DFT results

[HSE06 ΔSCF on r²SCAN+rVV10 geometries] hydroxyl-covered monoclinic HfO2(-111) with OH densities of 2.3 nm⁻² (terminal) and 2.3 nm⁻² (bridging), Sn atom (in C4H12N2Sn; bonded to 2 N, and to 2 O of the surface) of the adsorbed product of the step O-H* + O-Sn(NMe2)3* → (O)2Sn(NMe2)2* + HNMe2 (earlier: Sn(NMe2)4 binds at O-H and loses NMe2 as HNMe2), coverage = 0.76/nm2 (remark: not checked against measurements; the product may have lower forms): core-level Sn 3d5/2 binding-energy shift relative to Sn bonded to 4 N in gaseous Sn(NMe2)4 = 0.42 eV
[PBEsol on HSE06 geometries] 4H-carborundum, sulfur–carbon defect pair (S_C–C_i), 4H polytype, charge +1, spin 1/2, on the hexagonal site of C, about C1 symmetry, nucleus: Si with 4 C at 1.86 to 1.89 Å, 2.25 Å from the atom with the most spin (remark: the isotropic part lacks core polarization): ²⁹Si isotropic hyperfine coupling constant = -32.4 MHz, ²⁹Si dipolar hyperfine coupling T (A∥ = a_iso + 2T) = -1.69 MHz
[r2SCAN] Co-doped Σ3 (111)[1-10] symmetric tilt grain boundary of fcc Ir, substituting for Ir on the boundary plane, one solute atom per 0.77 nm² (remark: this method missed its lab check): impurity segregation energy with respect to the substitutional position in bulk Ir (negative = attractive) = -0.11 eV
[LDA] antipolar o-Hf0.75Zr0.25O2 (Pbca) with 6.25% Ga cation substitution compensated by 1.56% vacancies on the O sublattice, σ = 0, single SQS configuration, Hf23Zr7Ga2O63 (remark: not checked against measurements): smallest of the three pseudocubic lattice parameters = 4.950 angstrom, length of the middle pseudocubic axis = 5.007 angstrom, longest edge of the pseudocubic cell = 5.165 angstrom